HSE03 gives CaPt3Si (No. 107) a theoretical band gap of 0.00 eV.